First-principles data

Crystal	Case	Method	Remark	C_Q (e²qQ/h) of ¹⁷O [MHz]
low-density non-crystalline InGaZnO₄ (mass density 4.75 g/cm³)	O atom (bonded to 1 Ga and 2 Zn at 1.80 to 2.10 Å), pristine, quenched model 2	HSE06 on r2SCAN geometries	such values missed their lab check; a learned potential made the glass	4.63